First-principles data

Within DFT-r2SCAN, Cd2PdCa (No. 62) is found to have a resistivity times mean free path along worst axis of 19.6 ×10⁻¹⁶ Ω m².
AlGa3Ti5 (No. 193) was studied in DFT-r2SCAN, where its resistivity times mean free path along worst axis equals 39.7 ×10⁻¹⁶ Ω m².
Y3IrSn3 (C2/m) was studied in DFT-r2SCAN, where its resistivity times mean free path along worst axis equals 43.8 ×10⁻¹⁶ Ω m².
Ir6Ni5W (No. 71) was studied in DFT-r2SCAN, where its resistivity times mean free path along worst axis equals 11.7 ×10⁻¹⁶ Ω m² and its spin polarisation of current equals -7 %.
RhPd2Bi4 (C2/m) was studied in DFT-r2SCAN, where its resistivity times mean free path along worst axis equals 22.4 ×10⁻¹⁶ Ω m².
PaScTl2Te4 (No. 10) was studied in r2SCAN+rVV10, where its resistivity times mean free path along worst axis equals 593 ×10⁻¹⁶ Ω m² and its spin polarisation of current equals 100 %.
RhY3Se2 (No. 71) was studied in DFT-r2SCAN, where its resistivity times mean free path along worst axis equals 39.7 ×10⁻¹⁶ Ω m².
Within DFT-r2SCAN, Sn2Ag4La3 (No. 12) is found to have a resistivity times mean free path along worst axis of 99.5 ×10⁻¹⁶ Ω m².
WNb3Ta2 (No. 65) was studied in DFT-r2SCAN, where its resistivity times mean free path along worst axis equals 6.41 ×10⁻¹⁶ Ω m².
SnZnZr4C2 (No. 187) was studied in DFT-r2SCAN, where its resistivity times mean free path along worst axis equals 76.6 ×10⁻¹⁶ Ω m².
Within DFT-r2SCAN, Sr2Ni2Ge (C2/c) is found to have a resistivity times mean free path along worst axis of 62.1 ×10⁻¹⁶ Ω m².
Within DFT-r2SCAN, BiAuMg4 (No. 26) is found to have a resistivity times mean free path along worst axis of 46.9 ×10⁻¹⁶ Ω m².